DFT results

PET-OMAD-S (machine-learned potential) gives Mg4Te3S in Pm-3m (remark: doubtful: the cell and its end members may not have kept one structure) a MgTe–MgS mixing energy (Fm-3m endmembers as reference) of 91.88 meV per atom.